Computed values

crystal  system  functional  remark  (+1/-1) charge transition level above the VBM of GaAs [eV]
a Ga dangling bond (backed by two As and one O) near the interface of Al2O3 on Ga-terminated GaAs(001)  0.7 Å into the GaAs from interface 1, the upper cation-terminated (001) face of GaAs against Al2O3  HSE06  one site in one model; this method failed its lab check on Si and SiC  1.13